First-principles data

Within MACE-MPA-0 (machine-learned potential), a neutral Li interstitial defect (Li_i) in ordered Sn0.5Ge0.25Si0.25 (space group P3m1) (36-atom cell, from the pure elements) is found to have a formation energy of -0.18 eV.
S8 Sn3 Zr1 (space group R-3m) was studied in MACE-MPA-0 (machine-learned potential), where its bulk modulus equals 37 GPa.
BaSnZr2O6 (space group Pmm2) was studied in PBEsol, where its theoretical band gap equals 2.77 eV.
Within LDA, substitutional Ta on the Zr site (Ta_Zr) in Cu1 Si2 Zr1 (space group P4/nmm) (25% Ta) is found to have a density of states within about 0.4 eV of the Fermi level of 0.252 states/eV per atom.